Within r²SCAN+rVV10, the short-circuited TiN(111)/wz-Al$_{0.67}$Sc$_{0.33}$N(0001)/TiN(111) heterostructure with each electrode terminated by its Ti plane (8 cation planes thick, ordered alloy with zigzag chains of the rarer cation, rock-salt TiN strained to fit the film, single domain, with Ga in place of all the outermost cations at its top interface, polarized away from the top interface, planes counted from the interface that the polarization points away from) (remark: not checked against measurements; the electrode is strained by up to 5.6%; an interface reacted) is found to have a N(E$_F$) in cation plane 7 of 0.0063 per eV per cation and a N(E$_F$) in cation plane 8 of 0.022 per eV per cation.

a shorted metal-ferroelectric-metal structure of Pca2_1 Hf$_{0.5}$Zr$_{0.5}$O$_2$(001) with Ta-terminated TaN(111) as top and bottom electrodes (8 cation planes thick, ordered alloy, rock-salt TaN strained to fit the film, abrupt single-domain model, polarization counted from cubic fluorite, with 1/2 O removed and 1/2 N added for each outermost cation at its top interface, polarized away from the top interface, planes counted from the interface that the polarization points away from) was studied in r²SCAN+rVV10 (remark: not checked against measurements; an electrode reconstructed), where its N(E$_F$) in cation plane 7 equals 0.0098 per eV per cation and its N(E$_F$) in cation plane 8 equals 0.22 per eV per cation.

Within r²SCAN+rVV10, a w-Al$_{0.67}$Sc$_{0.33}$N(0001) capacitor (Mo(110) electrodes, shorted, V = 0) (8 cation planes thick, ordered alloy with zigzag chains of the rarer cation, bcc Mo strained to fit the film, single domain, with Ti in place of the metal of the electrode's first plane at its top interface, polarized toward the top interface, planes counted from the interface that the polarization points away from) (remark: not checked against measurements; an interface reacted) is found to have a N(E$_F$) in cation plane 7 of 0.017 per eV per cation and a N(E$_F$) in cation plane 8 of 0.077 per eV per cation.

Within r²SCAN+rVV10, a shorted metal-ferroelectric-metal structure of Pca2_1 Hf$_{0.5}$Zr$_{0.5}$O$_2$(001) with N-terminated TiN(111) as top and bottom electrodes (8 cation planes thick, ordered alloy, rock-salt TiN strained to fit the film, abrupt single-domain model, polarization counted from cubic fluorite, with 1 O added for each outermost cation at its top interface, polarized toward the top interface, planes counted from the interface that the polarization points away from) (remark: not checked against measurements; an electrode reconstructed) is found to have a N(E$_F$) in cation plane 7 of 4.1e-05 per eV per cation and a N(E$_F$) in cation plane 8 of 0.00045 per eV per cation.

a shorted capacitor of wurtzite GaN (0001) between N-ended VN(111) electrodes (8 cation planes thick, rock-salt VN strained to fit the film, abrupt single-domain model, planes counted from the interface that the polarization points away from) was studied in r²SCAN+rVV10 (remark: not checked against measurements; an electrode reconstructed), where its N(E$_F$) in cation plane 7 equals 0.0040 per eV per cation and its N(E$_F$) in cation plane 8 equals 0.023 per eV per cation.

Within r²SCAN+rVV10, a w-AlN(0001) capacitor (W(110) electrodes, shorted, V = 0) (8 cation planes thick, bcc W strained to fit the film, abrupt single-domain model, polarized from bottom to top, with one N vacancy in the outermost layer at the top interface, one per 42 Å², neutral cell, planes counted from the interface that the polarization points away from) (remark: not checked against measurements) is found to have a N(E$_F$) in cation plane 7 of 0.012 per eV per cation and a N(E$_F$) in cation plane 8 of 0.033 per eV per cation.

a shorted capacitor of polar (Pca21) Hf0.5Zr0.5O2 (001) between O-ended IrO2(100) electrodes (8 cation planes thick, ordered alloy, rutile IrO2 strained to fit the film, abrupt single-domain model, polarization counted from cubic fluorite, with 1 O added for each outermost cation at its top interface, polarized away from the top interface, planes counted from the interface that the polarization points away from) was studied in r²SCAN+rVV10 (remark: not checked against measurements; the film became distorted at an interface), where its N(E$_F$) in cation plane 7 equals 0.0027 per eV per cation and its N(E$_F$) in cation plane 8 equals 0.046 per eV per cation.

a short-circuited Fe(001)/KNbO$_3$(001)/Fe(001) capacitor with a tetragonal P4mm film (17 cation planes thick, ending in NbO2, bcc Fe strained to fit the film, abrupt single-domain model, planes counted from the interface that the polarization points away from) was studied in r²SCAN+rVV10 (remark: not checked against measurements), where its N(E$_F$) in cation plane 7 equals 0.00075 per eV per cation, its N(E$_F$) in cation plane 8 equals 2.9e-05 per eV per cation, its N(E$_F$) in cation plane 9 equals 0.0030 per eV per cation, its N(E$_F$) in cation plane 10 equals 0.00014 per eV per cation, its N(E$_F$) in cation plane 11 equals 0.014 per eV per cation and its N(E$_F$) in cation plane 12 equals 0.00067 per eV per cation.

Within r²SCAN+rVV10, a shorted metal-ferroelectric-metal structure of Pca2_1 Hf$_{0.5}$Zr$_{0.5}$O$_2$(001) with W(110) as top and bottom electrodes (8 cation planes thick, ordered alloy, bcc W strained to fit the film, abrupt single-domain model, polarization counted from cubic fluorite, polarized from bottom to top, with one added O atom between cation planes 7 and 8 from the bottom, one per 79 Å², neutral cell, planes counted from the interface that the polarization points away from) (remark: not checked against measurements) is found to have a N(E$_F$) in cation plane 7 of 0.0077 per eV per cation and a N(E$_F$) in cation plane 8 of 0.19 per eV per cation.

a shorted capacitor of wurtzite Al0.86B0.14N (0001) between N-ended VN(111) electrodes (8 cation planes thick, ordered alloy with zigzag chains of the rarer cation, rock-salt VN strained to fit the film, single domain, planes counted from the interface that the polarization points away from) was studied in r²SCAN+rVV10 (remark: not checked against measurements; an electrode reconstructed; an interface reacted), where its N(E$_F$) in cation plane 7 equals 0.00098 per eV per cation and its N(E$_F$) in cation plane 8 equals 0.0050 per eV per cation.

a shorted ferroelectric capacitor with P4mm PbZr$_{0.5}$Ti$_{0.5}$O$_3$(001) meeting the terminal Co plane of CoAl(001) at both interfaces (16 cation planes thick, ending in (Zr,Ti)O2 below and PbO above, ordered alloy, CsCl-type CoAl strained to fit the film, abrupt single-domain model, polarized toward the top interface, planes counted from the interface that the polarization points away from) was studied in r²SCAN+rVV10 (remark: not checked against measurements), where its N(E$_F$) in cation plane 7 equals 3.4e-06 per eV per cation, its N(E$_F$) in cation plane 8 equals 3.3e-06 per eV per cation, its N(E$_F$) in cation plane 9 equals 2.4e-06 per eV per cation, its N(E$_F$) in cation plane 10 equals 3.5e-05 per eV per cation, its N(E$_F$) in cation plane 11 equals 5.9e-05 per eV per cation and its N(E$_F$) in cation plane 12 equals 0.00047 per eV per cation.